Calculated properties

Calculations on C on N's site next to C on N's site in BN (F-43m) (charge +1, spin 1/2, about C2v symmetry, nucleus: B with 4 N at 1.54 to 1.56 Å, 3.83 Å from the atom with the most spin, mean of 2 alike) with hybrid DFT (HSE06) (remark: in a test radical the isotropic part was over 25% off the all-electron value) yield a smallest-magnitude ¹¹B A-tensor principal component of -0.10 MHz, a ¹¹B principal hyperfine component A2 (intermediate in magnitude) of -0.29 MHz, a largest-magnitude principal value of A(¹¹B) of 6.05 MHz and a core-polarization correction to the ¹¹B Fermi-contact hyperfine coupling of -1.65 MHz.